Simulation summary

| formula | space group | system | method | remark | result | experimental value |
|---|---|---|---|---|---|---|
| PdBe5 | F-43m | - | DFT-r2SCAN | - | volume 8.9 Å³/atom | - |
| LiEuAlO₃ | Cc | - | DFT-r2SCAN | - | density 5.03 g/cm³; energy above competing phases 82 meV/atom; cohesive energy 5.55 eV/atom | - |
| CsAsO₃ | Pbcm | - | r²SCAN+rVV10 | - | net magnetic moment 0.00 μB/atom | - |
| Ba₂HgCdO₄ | P4/mmm | - | DFT-r2SCAN | - | formation energy -1.81 eV/atom | - |
| HoO(OH) | Pmn21 | - | r²SCAN+rVV10 | 4f moments left out | net magnetic moment 0.00 μB/atom | - |
| Y₂Ni₃Si₅ | Ibam | - | DFT-r2SCAN | - | volume 14.9 Å³/atom | - |
| VFe₂Co₃H₃ | P31m | - | DFT-r2SCAN | - | net magnetic moment 0.82 μB/atom | - |
| Cs₂PdH₄ | P4₂/mnm | - | r²SCAN+rVV10 | - | volume 23.6 Å³/atom | - |
| sodium hexafluorocobaltate | P2₁/c | - | r²SCAN+U | - | volume 12.2 Å³/atom | - |
| Cs₂MnBr₅ | P4/mmm | - | r²SCAN+U | - | lead of parallel spins with both orders on one structure -37.1 meV per magnetic atom; change of the lead of parallel spins for each 1% more volume -0.33 meV per magnetic atom; excess volume of parallel spins over the opposed order -0.16 %; size of the moments with parallel spins over that in the opposed order 1.01 | - |
| SrCu₂O₂ | I4₁/amd | gap: HSE06, wavelength: 589, thickness: 500 | an independent-particle absorption spectrum (r²SCAN, shifted to HSE06's gap) | - | Abbe number 11.9 | - |
| dibarium titanate | I4/mmm | - | DFT-r2SCAN | - | net magnetic moment 0.00 μB/atom | - |
| Zr₃Os | I222 | - | DFT-r2SCAN | - | net magnetic moment 0.00 μB/atom | - |
| SrNi₅Sb₃ | Cmcm | compare: mixture | LDA against the same mixture | - | energy in LDA above the mixture of its competing phases -20 meV per atom | - |
| Ba₂SrTi₃O₉ | P6₃/mmc | - | DFT-r2SCAN | - | formation energy -3.40 eV/atom | - |
| YAuTe₂ | P3̄m1 | - | r²SCAN+rVV10 | - | net magnetic moment 0.00 μB/atom | - |
| NiCrO₃ | R3c | - | r²SCAN+rVV10 | - | states at Fermi level 0.185 per eV per atom | - |
| HfTi₅Sb₂ | P4̄m2 | - | DFT-PBE | - | volume 18.5 Å³/atom | - |
| 1T-tantalum(IV) sulfide | - | - | r²SCAN+rVV10 | - | formation energy -1.19 eV/atom | TaS2 (phase not stated): formation enthalpy -84.6 kcal/mol (298 K) |
| Hg₂HfI₅Cl | P1 | - | vdW-DF3-opt2 | - | volume 38.4 Å³/atom | - |
| K₄Mn₃F₁₂ | Cmmm | - | DFT-PBE | - | formation energy -2.64 eV/atom | - |
| zinc-blende InP | F-43m | - | DFT-r2SCAN | - | electronic permittivity by r2SCAN 9.73 | electronic permittivity 9.6 (cubic) |
| LiCr(CO3)2 | R-3 | - | r²SCAN+U | - | formation energy -1.94 eV/atom | - |
| BiIrSe₂S | Pnma | - | DFT-HSE06 | - | calculated least direct gap 1.72 eV | - |